First-principles data

Task: estimate the DFT (PBEsol) result for the band of the bend of HfH bonded to five C, N and O (mixed with the torsion of OH bonded to Si; one mode per cell) at the reacting site after the step O-Hf(C5H5)(NMe2)2* → O-HfH(C5H5)(NMe2)* + MeN=CH2 (earlier: HfCp(NMe2)3 binds at O-H and loses NMe2 as HNMe2) on (101)-oriented alpha-cristobalite SiO2 with 4.9 Q3 Si-OH surface sites per nm² (1.6 nm² cell) (remark: not checked against measurements; the product may have lower forms).
Answer: IR band intensity per simulation cell (electric field along the surface normal) 5.6 km/mol

Q: What does DFT (PBEsol) give for the band of the Ge-H stretch of GeH bonded to B, Ge and two Si (one mode per cell) at the reacting site after the step BH3(g) + H* → BH2* + H2(g) (at a surface Ge atom next to Ge) on H-covered Si(001)-2×1 (2.4 nm² cell) (remark: not checked against measurements; the product may have lower forms)?
A: The IR band intensity per simulation cell (electric field along the surface normal) is 11 km/mol.